DFT results

Co substituting for Ru at the Σ9 (221)[1-10] symmetric tilt grain boundary in CsCl-type RuAl, 3.75 solute atoms per nm²; DFT-r2SCAN (remark: the functionals differ on the solute's moment); μ(Co solute) 1.67 μ_B